Simulation summary

Within DFT-r2SCAN, an isolated sheet of ClScSe is found to have an ionization energy of 6.4 eV. ordered Cd0.8Zn0.2S0.2Te0.8(11-20) (space group #160) (film 4.4 angstroms in thickness) was studied in vdW-DF2, where its ionization energy equals 5.7 eV. Within HSEsol, ordered Sn0.5Ge0.5Se0.5Te0.5(11-20) (space group #160) (film 4.2 angstroms in thickness) is found to have an ionization energy of 5.2 eV. Cd2PbSTe2(11-20) (space group #156) (film 11.7 angstroms in thickness) was studied in TASK, where its ionization energy equals 5.2 eV. HfO4V(100) (space group #12) (film 12.1 angstroms in thickness) was studied in DFT-r2SCAN, where its ionization energy equals 5.2 eV. The (010) surface of Ag2GeS2Te (space group Imm2) (17.8 Å film) was studied in r²SCAN+D3(BJ), where its ionization energy equals 5.2 eV. Ga2Si2Sr(11-20) (space group #164) (film 8.4 angstroms in thickness) was studied in DFT-r2SCAN, where its ionization energy equals 3.3 eV. Within DFT-PBEsol, AsCdGaS(11-20) (space group #160) (film 8.1 angstroms in thickness) is found to have an ionization energy of 5.5 eV.